triclinic ZnScAlSe3Te (P1)
functional: DFT (PBEsol)
K0: 32 GPa

tetragonal Ni-Ag-Cu compound NiAgCu2 (I-4m2)
functional: DFT (PBEsol)
K0: 166 GPa

orthorhombic copper silicide (Cu2Si) (Immm)
functional: PET-OMAD-S (machine-learned potential)
K0: 147 GPa

orthorhombic Nb-Ru-Ir-Co compound NbRuIrCo (Pmmm)
functional: SevenNet-l3i5 (machine-learned potential)
K0: 263 GPa

monoclinic Ru-Cu-Al compound Ru3Cu2Al5 (P2/m)
functional: MACE-MPA-0 (machine-learned potential)
K0: 168 GPa

HgZn2SeTe2 (P3m1)
functional: PET-MAD-S 1.6 (machine-learned potential)
K0: 46 GPa

tetragonal Mg-Hf-Ti compound Mg2Hf2Ti (I4/mmm)
functional: DFT (PBEsol)
K0: 71 GPa

Cs2RbPF6 (Fm-3m)
functional: DFT-LDA
K0: 55 GPa

monoclinic InGa3TeSeS2 (Cm)
functional: PET-OMat-S+D3(BJ) (machine-learned potential)
K0: 28 GPa

tetragonal CdHg4SSe4 (I-4m2)
functional: PET-OMAD-S (machine-learned potential)
K0: 52 GPa

Na2LiSb (P63/mmc)
functional: PET-OMat-S (machine-learned potential)
K0: 22 GPa

tetragonal Ta-V-Rh compound Ta2VRh (P4/mmm)
functional: DFT (PBEsol)
K0: 234 GPa